cesium iridium fluoride Cs3IrF6 (C2/m), neutral point defect F_i, 30-atom supercell
functional: DFT-r2SCAN
remark: doubtful: differences from other cells or methods may come from unequal k-meshes, smearings or other settings
maximum site-projected spin moment: 0.465 μB

barium nickel tin antimonide BaNi2SnSb (P4/nmm), (100) face, d_slab = 4.5 Å
functional: r2SCAN+rVV10
surface energy σ: 0.88 J/m2

gallium aluminum indium nitride GaAlInN3 (Cc)
functional: HLE16
remark: doubtful
hole conductivity effective mass (directional harmonic mean): 0.615 m₀

intermetallic TiTcCoSn (110) (F-43m), d_slab = 4.3 Å
functional: DFT-PBEsol
DOS near E_F (about ±0.2 eV): 1.057 states/eV per atom
spin polarisation near the Fermi level: -31.12 %
maximum site-projected spin moment: 0.389 μB

AgIn3P2Te2 (P-4m2)
functional: DFT-PBEsol
modulus of rigidity (Hill average): 19.82 GPa
E_Hill: 53.01 GPa
elastic stiffness c11: 84.93 GPa
elastic stiffness c12: 31.81 GPa
elastic stiffness c13: 45.39 GPa

In3Ga2P5 (Imm2), neutral Cu interstitial, 30-atom cell, from the pure elements
functional: DFT-HSE06
remark: doubtful: it includes the strain energy of another functional's geometry
energy of formation: 2.11 eV

Mo4W5Ir3Pt3Al9 (P1)
functional: DFT-r2SCAN
density: 12.40 g/cm³
mean nearest-neighbour (NN) spacing: 2.511 Å
lattice parameter a: 6.949 Å
cell length b: 6.960 Å
c: 8.632 Å
mean bond length at the Mo site for 12-fold coordination: 2.826 Å

CaAg2S2 (P-3m1)
functional: TM
electron band mass: 0.17 m₀

intermetallic MoAl5 (R-3c), point defect Au_Mo, 1/8 substitution
functional: BEEF-vdW
DOS near E_F (about ±0.4 eV): 0.330 states/eV per atom

intermetallic Fe7GaAl4 (10-10) (P-3m1), d_slab = 3.5 Å
functional: PBEsol+SOC
net magnetic moment μ: 1.29 Bohr magnetons per atom

intermetallic Fe5Al8 (I-43m), point defect Os_Fe (13-fold site), 1/10 substitution
functional: DFT-HSE06
DOS near E_F (about ±0.4 eV): 0.281 states/eV per atom
spin polarisation near the Fermi level: -4.66 %
maximum site-projected spin moment: 2.832 μB

intermetallic TaNiGa (100) (I4mm), d_slab = 11.4 Å
functional: r2SCAN-L
work function: 4.13 eV